| Compound | Space group | Case | Method | Remark | Principal ²⁷Al hyperfine value (smallest in size) [MHz] | Principal ²⁷Al hyperfine value (middle in size) [MHz] | Principal ²⁷Al hyperfine value (largest in size) [MHz] |
|---|---|---|---|---|---|---|---|
| w-aluminium nitride | - | Zr-Y pair (Zr_Al–Y_Al), charge -1, spin 1, about Cs symmetry, nucleus: Al with 4 N at 1.83 to 1.90 Å, 3.2 Å from the atom with the most spin, mean of 2 alike | HSE06 | sensitive to the k-mesh; the isotropic part lacks core polarization | 12.1 | 12.8 | 15.0 |
| α-aluminum(III) oxide | R-3c, No. 167 | Zr-La pair (Zr_Al–La_Al), charge -1, spin 1, about C1 symmetry, nucleus: Al with 6 O at 1.83 to 2.03 Å, 3.53 Å from the atom with the most spin | HSE06 | the isotropic part lacks core polarization | 10.1 | 10.3 | 12.1 |